Computed values

Calculations on the cobalt palladium platinum germanide CoPd2PtGe8 (C2) with PET-OMat-S (machine-learned potential) yield a bulk modulus B0 of 109 GPa.
With LDA, we obtain for the Mn-Al compound MnAl (Pm-3m) a magnetization M of 0.88 μB/atom.
Calculations on Cr3Fe3Ga2 (Pmmm) with MACE-MPA-0 (machine-learned potential) yield a bulk modulus B0 of 143 GPa.
With r2SCAN, we obtain for the uranium bismuth oxide UBi2O6 (P-3m1) (+1% biaxial strain in the (0001) plane) a volume of 14.0 Å^3/atom.
With r2SCAN, we obtain for Ba4AsBr5 (Immm) a calculated Eg of 1.81 eV.
Calculations on Cs4Se2TeS3 (Cc) (P1 order with 62% unlike pairs) with AM05 yield a harmonic mean of the directional hole effective masses of 3.118 m_0.
With r2SCAN, we obtain for the tungsten telluride W5Te8 (C2/m) a volume of 24.1 Å^3/atom.
Calculations on the calcium iron nitride Ca2Fe2N3 (C2/m) (-0.8% uniaxial strain along [010]) with r2SCAN yield an a of 9.851 Å, a b lattice parameter of 3.236 Å, a lattice parameter c of 5.596 Å, a mass density of 4.530 g cm⁻³, a nearest-neighbor distance averaged over all atoms of 2.004 Å and a shortest N nearest-neighbour distance of 1.795 Å.